* HfN (Fm-3m), on the lattice of HfC: GGA-PBEsol 300 K electron mean free path 4.500 nm
* rock-salt TaC: GGA-PBEsol 300 K electron mean free path 4.750 nm
* NaCl-type ScS: GGA-PBEsol 300 K electron mean free path 3.136 nm
* kotulskite (PdTe) (P6₃/mmc): GGA-PBEsol (remark: doubtful) 300 K electron mean free path 5.576 nm
* B2 MgY: GGA-PBEsol 300 K electron mean free path 2.666 nm
* rock-salt ScP (Fm-3m): GGA-PBEsol 300 K electron mean free path 30.55 nm
* CaF2-type PtGa₂: GGA-PBEsol 300 K electron mean free path 7.751 nm
* Al1 Ba1 Si1 (P-6m2), in the unit cell of BaAlGe: GGA-PBEsol 300 K electron mean free path 2.973 nm